First-principles data

r2SCAN meta-GGA gives a (21-31)-oriented langasite-type Ga3O14Si2Sr3Ta surface a surface energy of 1.33 J/m².